[PBEsol] PbSrSSe [No. 160]: bulk modulus = 53 GPa
[MACE-MPA-0 (machine-learned potential)] NiRh2InC [No. 123]: bulk modulus = 203 GPa
[rVV10] La3HF2Cl6 [Cm]: bulk modulus = 33 GPa
[HSE06] TaNbCr4 [F-43m]: bulk modulus = 269 GPa
[MACE-MPA-0 (machine-learned potential)] Rh2Pd [No. 71]: bulk modulus = 216 GPa
[rVV10] PtSnS3Se [No. 8]: bulk modulus = 40 GPa
[PET-OMat-S (machine-learned potential)] SnPt2Co [No. 123] (remark: not the ground state): bulk modulus = 165 GPa
[PET-MAD-S 1.6+D3(BJ) (machine-learned potential)] BiTaBaO6 [No. 149]: bulk modulus = 86 GPa